First-principles data

Formula & Space group & Case & Functional & Remark & Substitution energy E_sub [eV] \\
\hline
orthorhombic Ca₃SiO & Imma, #74 & S_Si, 1 in 6 & DFT-HSE06 & - & -0.15 \\
orthorhombic TaPd₂ & Immm, #71 & Si_Pd, 1 in 18 & DFT-r2SCAN & - & 0.27 \\
tetragonal ordered Mg₀.₅Hg₀.₅SiP₂ & I4̄, #82 & In_Mg, 1 in 8 & r2SCAN+D3(BJ) & doubtful & 1.90 \\
In2SbSe & P4/mmm & Pb substituting for In (next to 2 Sb and 4 Se), 1 in 16 & DFT-HSE06 & doubtful & 0.05 \\
Cd6ZnSTe6 & P1 & Al substituting for Cd (site 3 of 6), 1 in 12 & DFT-HSE06 & doubtful: it includes the strain energy of another functional's geometry & 1.16 \\
Ga4Al4N7P & Pm & Si substituting for Al (site 1 of 4), 1 in 8 & DFT-HSE06 & doubtful: it includes the strain energy of another functional's geometry & 2.19 \\
tetragonal MgGa₂SnAs₄ & I4̄2m, #121 & Ge_Ga, 1 in 8 & DFT-r2SCAN & - & 1.39 \\
tetragonal Sr₃AsClBr₂ & P4/mmm, #123 & I_Br, 1 in 8 & DFT-HSE06 & doubtful: it includes the strain energy of another functional's geometry & 0.78 \\
GeP & - & Se substituting for P in a sheet, 1 in 24 & DFT-r2SCAN & - & 0.68 \\
orthorhombic HfTa₂NbC₄ & Pmm2, #25 & Ti_Ta (site 2 of 2), 1 in 8 & DFT-r2SCAN & - & -0.77 \\
orthorhombic ordered Ga₀.₂₅Al₀.₇₅P₀.₅Sb₀.₅ & Amm2, #38 & Pb_Ga, 1 in 4 & PBEsol+D3 & doubtful: it includes the strain energy of another functional's geometry & 1.29 \\
monoclinic ordered GaP₀.₁₂₅As₀.₈₇₅ & Cm, #8 & Si_Ga (site 2 of 8), 1 in 16 & DFT-PBEsol & doubtful & 1.16 \\